At the r²SCAN+rVV10 level, a surface Ni atom (bonded to 9 Ni, and to C and Mo of the adsorbate; 0.1 Å above the adsorbate-free surface's top heavy atom; one of 2 alike) beside reacted Mo(CO)6 (split into C5MoO5 (on Ni) and CO (on Ni)) on bare Ni(111) slab (coverage 1.20 per nm²) (remark: other products may be lower) shows a smallest bonded Ni–Ni distance of 2.42 Å, a maximum Ni–Ni bond length of 2.50 Å, a Ni–C(ads) bond length of 2.37 Å and a Ni–Mo(ads) bond length of 2.71 Å.